DFT results

| Compound | Symmetry | Case | Method | Remark | Result |
|---|---|---|---|---|---|
| orthorhombic Sn₃Pb₄S₇ | Imm2, #44 | -1.5% uniaxial strain along [100] | PBEsol | - | ΔE vs. the undeformed cell 1.112 meV atom⁻¹; uniaxial stress (tension positive) -0.951 GPa |
| body-centered cubic elemental silver | - | +2.4% uniaxial strain along [001] | r2SCAN+D3(BJ) | doubtful | ΔE vs. the undeformed cell -3.163 meV atom⁻¹ |
| litharge (lead monoxide) | - | +2% uniaxial strain along [100], other dimensions held | LDA | - | ΔE vs. the undeformed cell 1.845 meV atom⁻¹; uniaxial stress (tension positive) 1.530 GPa |
| tetragonal In₅AgLa | P4/mmm, #123 | -2.25% biaxial strain in the (001) plane | PBEsol | - | ΔE vs. the undeformed cell 6.016 meV atom⁻¹; mean in-plane normal stress in the tension-positive convention -1.802 GPa |
| HfScIr2 | P42/mmc | +3.6% uniaxial strain along [100] | HSE06 | - | ΔE vs. the undeformed cell -12.45 meV atom⁻¹; uniaxial stress (tension positive) 1.378 GPa |
| rhombohedral Sn₅STe₄ | R3̄m, #166 | +1% biaxial strain in the (10-10) plane | SevenNet-0 (machine-learned potential) | - | ΔE vs. the undeformed cell 0.872 meV atom⁻¹; mean in-plane normal stress in the tension-positive convention 0.470 GPa |
| monoclinic Cr₂Sc₂CSi₂ | C2/m, #12 | +3% uniaxial strain along [001] | SevenNet-l3i5 (machine-learned potential) | doubtful: it relaxed to a cell whose proportions differ from the given one's by over 8% | ΔE vs. the undeformed cell 4.241 meV atom⁻¹; uniaxial stress (tension positive) 3.271 GPa |
| cubic SnPb₇Se₈ | Fm3̄m, #225 | -0.5% biaxial strain in the (001) plane | PET-MAD-S 1.6 (machine-learned potential) | - | ΔE vs. the undeformed cell 0.535 meV atom⁻¹; mean in-plane normal stress in the tension-positive convention -0.614 GPa |
| In6S7 | P21/m | -1.6% uniaxial strain along [010] | r2SCAN | - | ΔE vs. the undeformed cell 1.565 meV atom⁻¹; uniaxial stress (tension positive) -1.289 GPa |
| cubic BiRhSe | P2₁3, #198 | +2% biaxial strain in the (111) plane | r2SCAN | - | ΔE vs. the undeformed cell 9.493 meV atom⁻¹; mean in-plane normal stress in the tension-positive convention 3.558 GPa |
| CaIrO3-type iron(III) oxide | - | -1.2% biaxial strain in the (010) plane | rigid-ion Morse (force field) | - | ΔE vs. the undeformed cell 3.857 meV atom⁻¹; mean in-plane normal stress in the tension-positive convention -5.845 GPa |
| tetragonal europium hydride chloride (EuHCl) | P4/nmm, #129 | +1% uniaxial strain along [110], other dimensions held | PET-OMat-S (machine-learned potential) | - | ΔE vs. the undeformed cell 0.456 meV atom⁻¹; uniaxial stress (tension positive) 0.760 GPa |
| monoclinic Cr₃Mo₂C₂ | C2/m, #12 | -1.2% uniaxial strain along [100] | PBEsol | - | ΔE vs. the undeformed cell 1.631 meV atom⁻¹; uniaxial stress (tension positive) -3.854 GPa |
| In3AuAl3Ge2 | P-62m | -2.4% biaxial strain in the (10-10) plane | r2SCAN | doubtful | ΔE vs. the undeformed cell 5.722 meV atom⁻¹ |
| zinc-blende mercuric selenide | F4̄3m, #216 | +1.5% shear strain between [001] and [110] | Stillinger-Weber (force field) | - | ΔE vs. the undeformed cell 0.450 meV atom⁻¹; σ_shear 0.342 GPa |
| Pb3SnSeTe2S | Pmm2 | +1.6% biaxial strain in the (001) plane, other dimensions held | PET-OMAD-S (machine-learned potential) | - | ΔE vs. the undeformed cell 4.860 meV atom⁻¹; mean in-plane normal stress in the tension-positive convention 1.554 GPa |
| C4F6 | R-3m | +2% biaxial strain in the (0001) plane | PBEsol+D3(BJ) | - | ΔE vs. the undeformed cell 1.489 meV atom⁻¹; mean in-plane normal stress in the tension-positive convention 0.925 GPa |
| tetragonal ZnV₈ | I4/mmm, #139 | +0.5% uniaxial strain along [100] | r2SCAN | - | ΔE vs. the undeformed cell -0.140 meV atom⁻¹; uniaxial stress (tension positive) -0.140 GPa |
| C40 niobium disilicide | P6₂22, #180 | -1.5% biaxial strain in the (10-10) plane | PET-OMat-S (machine-learned potential) | - | ΔE vs. the undeformed cell 8.858 meV atom⁻¹; mean in-plane normal stress in the tension-positive convention -6.508 GPa |
| tetragonal MoW₄Ta₅ | P4/mmm, #123 | -3% uniaxial strain along [110] | r2SCAN | doubtful | ΔE vs. the undeformed cell 10.29 meV atom⁻¹ |
| MnRuRhGe | F-43m | -3% biaxial strain in the (001) plane, other dimensions held | MACE-MPA-0 (machine-learned potential) | - | ΔE vs. the undeformed cell 43.15 meV atom⁻¹; mean in-plane normal stress in the tension-positive convention -17.89 GPa |
| trigonal Zn₅CdSSe₅ | P3m1, #156 | -0.8% uniaxial strain along [11-20] | MACE-MPA-0 (machine-learned potential) | - | ΔE vs. the undeformed cell 0.320 meV atom⁻¹; uniaxial stress (tension positive) -0.529 GPa |
| triclinic Al₄PdAg₃Mg₂ | P1, #1 | +2.4% uniaxial strain along [100], other dimensions held | PET-MAD-S 1.6 (machine-learned potential) | doubtful | ΔE vs. the undeformed cell 4.012 meV atom⁻¹; uniaxial stress (tension positive) 3.025 GPa |
| orthorhombic Co₃Mo₂Si₄ | Imm2, #44 | +3.6% biaxial strain in the (001) plane | MACE-MPA-0 (machine-learned potential) | - | ΔE vs. the undeformed cell 29.37 meV atom⁻¹; mean in-plane normal stress in the tension-positive convention 9.190 GPa |